First-principles data

Calculations on Co1 La2 O4 in I4/mmm with PET-OMat-S (machine-learned potential) yield a frequency of the lowest Γ-point optical mode (negative values denote imaginary frequencies) of 50.33 cm-1.

With r2SCAN, we obtain for C4 Nb2 Ta1 Ti1 in P2/m a frequency of the lowest Γ-point optical mode (negative values denote imaginary frequencies) of 119.7 cm-1.

With PBE, we obtain for Hf1 O6 Zr2 in P3̄m1 (P = 7.5 GPa) a frequency of the lowest Γ-point optical mode (negative values denote imaginary frequencies) of 96.32 cm-1.

Calculations on CoPdSi2 in Pmn21 with MACE-MPA-0 (machine-learned potential) yield a frequency of the lowest Γ-point optical mode (negative values denote imaginary frequencies) of 99.94 cm-1.